DFT results

| formula | symmetry | theory | nearest-neighbour Co–Zn distance [Å] | nearest-neighbour Au–Zn distance [Å] |
|---|---|---|---|---|
| CoAu5Zn6 intermetallic | C2/m | r²SCAN | 2.61 | 2.64 |